Task: estimate the DLPNO-CCSD(T)/CBS//B3LYP-D4 plus ωB97M-V/SMD solvation result for H₃O⁺-assisted HF attack on SiH₃–OSiH₃ (molecular model of hydrogen silsesquioxane) in water with cleavage of the Si–O bond (3 further explicit waters, etchant at 1 mol/L, its parts already together, an alternative to the lowest path found, associative path) (remark: this method missed its lab check; rough, as a constrained structure stands in for a saddle).
Answer: Gibbs free energy barrier at 25 °C (largest rise from the reactants or any preceding minimum) 67.7 kJ mol⁻¹

Q: What does DLPNO-CCSD(T)/CBS//B3LYP-D4 plus ωB97M-V/SMD solvation give for the aqueous cleavage of the Ga-As bond of Ga(OH)2(H2O)-AsH2 (a cluster model of GaAs) by acid hydrolysis with H3O⁺ (no further explicit waters, etchant at 1 mol/L, hydrolysis) (remark: this method missed its lab check; the metal has fewer neighbors than in many solids, so may react far more easily than its film; the metal may hold too few waters; with so few waters the separated reactants lie too high, so the etchant seems too reactive; ωB97M-V's barriers on metals are below measured ones)?
A: The Gibbs free energy barrier at 25 °C (largest rise from the reactants or any preceding minimum) is 84.7 kJ mol⁻¹ and the decadic logarithm of the Eyring–Polanyi rate per bond in s⁻¹ at 25 °C with etchant at 1 mol dm⁻³ is -2.0.

Q: What does ωB97M-V/SMD//B3LYP-D4 give for H₃O⁺-mediated hydrolytic cleavage of the Si–Si bond in the silicon model cluster SiH(SiH₃)₂-SiH₃ in aqueous acid (3 further explicit waters, etchant at 1 mol/L, direct path with no adduct) (remark: this method missed its lab check; probably too high, as the hydronium must stay beside the bond)?
A: The Gibbs free energy barrier at 25 °C (largest rise from the reactants or any preceding minimum) is 190.3 kJ mol⁻¹, the decadic logarithm of the Eyring–Polanyi rate per bond in s⁻¹ at 25 °C with etchant at 1 mol dm⁻³ is -20.6 and the common logarithm of the per-bond second-order rate constant k_2 in L mol⁻¹ s⁻¹ (Eyring theory, 25 °C, infinite dilution) is -20.6.

Task: estimate the LC-ωPBE-D3(BJ)/SMD//B3LYP-D4 result for the wet-etch reaction in which aqueous HF₂⁻ breaks the Si-Si bond of silicon modeled as a Si(SiH₃)₂(OH)-SiH₃ cluster (6 further explicit waters, etchant at 1 mol/L, an alternative to the lowest path found, associative path) (remark: this method missed its lab check).
Answer: Gibbs free energy barrier at 25 °C (largest rise from the reactants or any preceding minimum) 99.5 kJ mol⁻¹

Q: What does ωB97M-V/C-PCM//B3LYP-D4 give for the Ge(GeH₃)(OH)₂-GeH₃ + HCl reaction in water (Ge-Ge cleavage, Ge cluster model) (3 further explicit waters, etchant at 1 mol/L, its parts already together, an alternative to the lowest path found, direct path with no adduct) (remark: this method missed its lab check; ωB97M-V's barriers for Ge and SiGe are far above those from measured etch rates)?
A: The Gibbs free energy barrier at 25 °C (largest rise from the reactants or any preceding minimum) is 140.7 kJ mol⁻¹.

Task: estimate the ωB97M-V/SMD//B3LYP-D4 result for the HF-facilitated reaction of water with Si(SiH₃)₂(OH)-SiH₃ (a silicon cluster model) that breaks the Si–Si bond in aqueous solution (3 further explicit waters, etchant at 1 mol/L, associative path) (remark: this method missed its lab check).
Answer: Gibbs free energy barrier at 25 °C (largest rise from the reactants or any preceding minimum) 125.6 kJ mol⁻¹, decadic logarithm of the Eyring–Polanyi rate per bond in s⁻¹ at 25 °C with etchant at 1 mol dm⁻³ -9.2 and common logarithm of the per-bond second-order rate constant k_2 in L mol⁻¹ s⁻¹ (Eyring theory, 25 °C, infinite dilution) -9.2

Q: What does ωB97M-V/C-PCM//B3LYP-D4 give for the aqueous oxidation of the Si-H bond of SiH-H on an edge of a ten-atom cage cut from silicon and capped with H, as on a (100) face (a cluster model of silicon) by HO2⁻ (3 further explicit waters, etchant at 1 mol/L, multistep oxidation) (remark: this method missed its lab check; probably too high, as this functional overestimates saddles with a long O-O bond)?
A: The Gibbs free energy barrier at 25 °C (largest rise from the reactants or any preceding minimum) is 71.6 kJ mol⁻¹ and the decadic logarithm of the Eyring–Polanyi rate per bond in s⁻¹ at 25 °C with etchant at 1 mol dm⁻³ is 0.2.

Q: What does ωB97M-V/SMD//B3LYP-D4 give for In-N bond breaking by acid hydrolysis (H₃O⁺, aqueous) in the In(OH)₂(H₂O)-NHIn(OH)₂(H₂O) cluster model of InN (3 further explicit waters, etchant at 1 mol/L, hydrolysis) (remark: this method missed its lab check; the metal has fewer neighbors than in many solids, so may react far more easily than its film; the metal may hold too few waters; ωB97M-V's barriers on metals are below measured ones; forms with a further bridge, which can be much lower, were left out)?
A: The Gibbs free energy barrier at 25 °C (largest rise from the reactants or any preceding minimum) is 77.1 kJ mol⁻¹ and the decadic logarithm of the Eyring–Polanyi rate per bond in s⁻¹ at 25 °C with etchant at 1 mol dm⁻³ is -0.7.

Q: What does ωB97M-V/SMD//B3LYP-D4 give for the aqueous cleavage of the Ti-O bond of Ti(OH)3-OTi(OH)3 (a cluster model of TiO2) by HF2⁻ with NH4⁺ (3 further explicit waters, etchant at 1 mol/L, its parts already together, a path on which the metal first binds the new group) (remark: this method missed its lab check; the metal has fewer neighbors than in many solids, so may react far more easily than its film; the metal may hold too few waters; ωB97M-V's barriers on metals are below measured ones; forms with a further bridge, which can be much lower, were left out)?
A: The Gibbs free energy barrier at 25 °C (largest rise from the reactants or any preceding minimum) is 53.2 kJ mol⁻¹ and the log10 of the Eyring rate constant per bond (s⁻¹) at 25 °C and 1 M preassociated etchant is 3.5.

Q: What does PBE0-D3(BJ)/SMD//B3LYP-D4 give for the Si(NH₂)₃-NHSiF₃ + H₃PO₄ reaction in water (Si–N bond breaking, silicon nitride cluster model) (3 further explicit waters, etchant at 1 mol/L, associative path) (remark: this method missed its lab check; probably overstates the barrier, as another protonated group would leave first; ωB97M-V's Si-N barriers are far below those from measured etch rates)?
A: The free energy of activation ΔG_act (25 °C, max. rise from reactants or any prior minimum, even off-path) is 116.7 kJ mol⁻¹ and the decadic logarithm of the Eyring–Polanyi rate per bond in s⁻¹ at 25 °C with etchant at 1 mol dm⁻³ is -7.7.

Task: estimate the LC-ωPBE-D3(BJ)/SMD//B3LYP-D4 result for the aqueous cleavage of the Si-O bond of Si(CH3)(OH)2-OH (a cluster model of a low-k organosilicate) by HF with H3O⁺ (3 further explicit waters, etchant at 1 mol/L, its parts already together, an alternative to the lowest path found, associative path) (remark: this method missed its lab check).
Answer: Gibbs free energy barrier at 25 °C (largest rise from the reactants or any preceding minimum) 71.9 kJ mol⁻¹

Task: estimate the ωB97M-V/SMD//B3LYP-D4 result for the aqueous cleavage of the Si-O bond of Si-OH at a corner of the cube Si8O12, whose other corners bear H (a cluster model of SiO2) by HF2⁻ (3 further explicit waters, etchant at 1 mol/L, associative path) (remark: this method missed its lab check).
Answer: Gibbs free energy barrier at 25 °C (largest rise from the reactants or any preceding minimum) 54.1 kJ mol⁻¹, decadic logarithm of the Eyring–Polanyi rate per bond in s⁻¹ at 25 °C with etchant at 1 mol dm⁻³ 3.3 and common logarithm of the per-bond second-order rate constant k_2 in L mol⁻¹ s⁻¹ (Eyring theory, 25 °C, infinite dilution) 3.3